KPbRhO4 [Imma] / DFT (r2SCAN) / energy separation ΔE to the next valence band 0.00 eV